DFT results

Crystal; Symmetry; Case; Functional; Remark; Result
Ba2SrPd9; C2/m; neutral Sr interstitial, 36-atom cell, from the pure elements; r2SCAN+SOC; doubtful: it includes the strain energy of another functional's geometry; formation energy 1.18 eV
ZnHfN2(11-20) slab; No. 156; 9.7 Å film; vdW-DF2; -; electron affinity 2.17 eV
MgTaNi2; No. 123; Zr atom occupying a Ta lattice site (Zr_Ta), 1 in 8; HSE12; -; density of states within about 0.4 eV of the Fermi level 0.311 states/eV per atom
Cr3Ge; No. 223; Mg atom occupying a Ge lattice site (Mg_Ge), 1 in 8; r²SCAN; -; density of states within about 0.4 eV of the Fermi level 0.702 states/eV per atom
Fe4Pt2Pd2Ni; -; film, in (100) orientation,, about 11 Å thick (on the ordered crystal's own axes), with Ag for the outermost Pd; r²SCAN; -; largest spin moment on one atom 3.185 μB
Al3P2Sb; No. 115; Si atom occupying a P lattice site (Si_P) (site 1 of 2), 1 in 16; r²SCAN; -; "lattice constant a 4.028 Å; lattice constant c 17.26 Å; mean distance from the doped site to its 4 nearest neighbours 2.412 Å; change in volume per atom 0.450 %"
Rb6AlSb3; P21/m; neutral Sb vacancy (8-fold site), 40-atom cell; r2SCAN+D4; -; "net spin moment of the cell 1 μB; largest spin moment on one atom 0.182 μB"
FeRhS4(001) slab; No. 14; 11.0 Å film; r2SCAN+rVV10; -; magnetic moment 0.17 μB/atom
Fr2AgSbCl6; No. 225; neutral interstitial O (O_i), 30-atom cell, from the pure elements; PBEsol; -; formation energy 2.79 eV
MgNi5(100) slab; No. 65; 10.7 Å film; PBEsol; -; surface energy 2.20 J/m2
Ti2CoGa(110) slab; No. 123; 5.9 Å film; LDA; doubtful: it includes the strain energy of another functional's geometry; surface energy 1.97 J/m2
InGa4Bi; No. 191; -; PET-OMat-S (machine-learned potential); doubtful: it relaxed to a cell whose proportions differ from the given one's by over 8%; lowest optical phonon at the zone centre (negative if imaginary) 38.75 cm⁻¹
ordered Hf0.125Zr0.875N; No. 187; C atom occupying a N lattice site (C_N) (site 2 of 4), 12.5% C; HISS; -; density of states within about 0.4 eV of the Fermi level 0.180 states/eV per atom
Mg3AuAg2; -; film, in (101) orientation,, about 9 Å thick ({310} on the underlying cubic axes), with Cd for the outermost Ag; r²SCAN; -; density of states within about 0.2 eV of the Fermi level 0.374 states/eV per atom
B20 CoSi; P213; Al substituting for Co, 12.5% Al; mBEEF; -; calculated gap between filled and empty levels 0.000 eV
IrRh5Pt4; No. 123; -; BEEF-vdW; -; bulk modulus 238 GPa
InAl3P2Sb2; No. 156; neutral In antisite on the P site (In_P) (next to 3 Al and 1 In), 32-atom cell, from the pure elements; PBEsol; doubtful; formation energy 2.47 eV
CrIn2Se2S2; No. 74; -; PET-OMat-S (machine-learned potential); -; "shear modulus (Hill average) 18.85 GPa; Young's modulus (Hill average) 50.45 GPa; highest zone-centre vibration of the computed cell 284.2 cm⁻¹; energy of mixing from CrIn2Se4 and CrIn2S4 in the Imma structure -4.694 meV/atom; Poisson's ratio (Hill average) 0.338; longitudinal speed of sound in a polycrystal 3.953 km/s"
Mg2NiBr6; No. 12; two-dimensional structure, 1 layer; rVV10; -; electron affinity 5.42 eV
ScSiTe3; No. 162; two-dimensional structure, 2 layers; HSE06+D3; -; ionization potential 5.82 eV
SrLaIr; P3m1; Gd substituting for La, 1 in 9; HSE06; -; "density of states within about 0.4 eV of the Fermi level 0.415 states/eV per atom; spin polarisation near the Fermi level 1.94 %; net spin moment of the cell 7.238 μB; largest spin moment on one atom 7.061 μB"
Hf2WTiO8; No. 71; -; r²SCAN; -; "lattice constant a 6.297 Å; lattice constant b 6.685 Å; lattice constant c 6.711 Å; density 8.426 g/cm³; mean distance to the nearest neighbour 1.999 Å; shortest distance between two atoms 1.983 Å"
In3Ga5P7As; No. 25; neutral In antisite on the P site (In_P) (site 1 of 7), 32-atom cell, from the pure elements; LDA; doubtful: it includes the strain energy of another functional's geometry; formation energy 2.26 eV
ordered YAs0.5Sb0.5; No. 166; Hf atom occupying an Y lattice site (Hf_Y), 1 in 14; r²SCAN; -; "lattice constant a 4.216 Å; lattice constant c 20.83 Å; mean distance from the doped site to its 6 nearest neighbours 2.881 Å; change in volume per atom -1.796 %"